formula & symmetry & system & method & result \\
\hline
Bi$_{2}$CdK$_{2}$Rb$_{2}$ & R-3m & - & DFT (PBEsol) & reciprocal of the direction-averaged inverse hole effective mass 1.181 m_0 \\
LiNbO3-type MgO$_{3}$Ti & R3c & +2% biaxial strain in the (0001) plane, other dimensions held & r2SCAN+rVV10 & reciprocal of the direction-averaged inverse hole effective mass 2.209 m_0; E$_{strained}$ − E$_{unstrained}$ 11.35 meV per atom; mean in-plane stress σ$_{∥}$ (positive = tensile) 8.585 GPa \\